Calculated properties

Task: estimate the LAK result for a nanosheet of Hf2S3Se3Sn [Cm, monoclinic] (2L).
Answer: m_e* 0.38 m₀